Crystal	Space group	System	Theory	Remark	Result
bare Al(111)	-	ordered monolayer of the phosphonic acid C4H11O3P (R-PO(OH)2 → RPO3* + H2, R = butyl), 4.15 molecules per nm², 2 per cell	rev-vdW-DF2	-	number of gauche bonds in the tails 0 per cell; mean number of bonds to the surface 3 per molecule; mean bond length from the molecule's O to the surface's Al 1.86 Å
SiO$_2$/Si$_{0.5}$Ge$_{0.5}$(001) interface with the Si$_{0.5}$Ge$_{0.5}$ strained to Si	-	Si dangling bond (backed by two Si and one Ge, a model of the Pb1 centre) near the interface, 1.0 Å into the Si0.5Ge0.5 from interface 1, total charge 0, reaction: Si-H → H in one of that atom's back bonds	DFT-r2SCAN	one path at one site in one model; the same calculation in HSE06 missed its lab check	forward barrier 1.88 eV
α-Al$_2$O$_3$	R$\bar{3}$c, rhombohedral	Mg$_\text{Al}$–Ga$_\text{Al}$ pair, charge +2, spin 3/2, about C1 symmetry, nucleus: Al with 6 O at 1.83 to 2.00 Å, 2.0 Å from the atom with the most spin	r²SCAN on HSE06 geometries	the isotropic part lacks core polarization	isotropic ²⁷Al hyperfine coupling a -12.5 MHz; axial ²⁷Al hyperfine coupling b (A∥ = a + 2b) -0.03 MHz
CdSe	P6$_3$mc, hexagonal	As replacing Se at the I$_2$ fault, (0001) plane,, net charge -1, measured from its energy in the bulk on whichever side of the polar fault is lower in energy	r²SCAN (VASP)	not checked against measurements; uncertain by about 0.01 eV from the potential step across the fault	site energy (0.4 Å from the fault's middle towards the anion face, in cubic stacking) 0.012 eV; site energy (3.1 Å from the fault's middle towards the cation face, in cubic stacking) -0.004 eV; site energy (4.0 Å from the fault's middle towards the anion face, in hexagonal stacking) 0.041 eV; site energy (11.1 Å from the fault's middle towards the anion face, in hexagonal stacking) 0.051 eV
As vacancy near the Al$_2$O$_3$/GaAs(001) interface with As termination	-	6.5 Å into the GaAs from interface 1, the upper As-terminated (001) face of GaAs against Al2O3, at a site bonded to 4 Ga	DFT-HSE06	one site in one model; the defect moves or rebonds away from this site; not converged with the cell's size; this method missed its lab check; includes rebonding	mass-weighted displacement ΔQ between the charge states (-1/-3) 14.8 amu^½ Å
ZrN	Fm-3m	in biaxial tension in (110), equal strains in the plane, free along its normal	DFT-r2SCAN	past the first instability in r2SCAN	strain normal to the plane (at 22% biaxial strain) -9.0 %; strain normal to the plane (at 24% biaxial strain) -9.4 %; strain normal to the plane (at 26% biaxial strain) -9.8 %; strain normal to the plane (at 28% biaxial strain) -10.4 %; strain normal to the plane (at 30% biaxial strain) -11.3 %
unterminated 4H-SiC(11$\bar{2}$0) surface	-	Cl atom (bonded to Si of the surface) of reacted BCl3 (split into BCl2 (on C and Si) and Cl (on Si)), surface coverage 0.93 nm⁻²	PBEsol ΔSCF on r²SCAN+rVV10 geometries	not checked against measurements; other products may be lower	core-level Cl 2p3/2 binding-energy shift (relative to Cl bonded to B in gaseous BCl3) -2.66 eV
Ti$_2$CN	I4$_1$/amd, tetragonal	vacancy-mediated antimony diffusion, atomically ordered alloy, impurity substituting for titanium and paired with a vacant titanium site	PBEsol on r²SCAN geometries	the same calculation in r2SCAN missed its lab check	activation energy of diffusion at a fixed vacancy concentration 4.09 eV